crystal & symmetry & method & result \\
\hline
rhombohedral CuGa12Al6 & No. 148 & r2SCAN meta-GGA & mean Bader charge (Cu) -0.24 e; mean Bader charge (Ga) -0.47 e; mean Bader charge (Al) 0.98 e \\
monoclinic SrZrGe2O7 & No. 5 & r2SCAN meta-GGA & mean Bader charge (Sr) 1.66 e; mean Bader charge (Zr) 2.74 e; mean Bader charge (Ge) 2.49 e; mean Bader charge (O) -1.34 e \\